Formula & Symmetry & System & Theory & Magnetic moment [μB per atom] \\
\hline
CoCu(10-10) surface & P6$_{3}$/mmc, No. 194 & 4.3 Å thick & DFT (PBEsol) & 0.86 \\
B2 CoFe(110) surface & Pm-3m, No. 221 & 10.0 Å thick & DFT (PBE) & 2.26 \\